rev-vdW-DF2//r2SCAN+rVV10 predicts that the etch reaction HfF4(s) + 4 HNMe2(g) → Hf(NMe2)4(g) + 4 HF(g) of bulk HfF4 (C2/c) (remark: only r2SCAN+rVV10 has a lab check's verdict) has a net reaction energy per atom removed of 6.54 eV.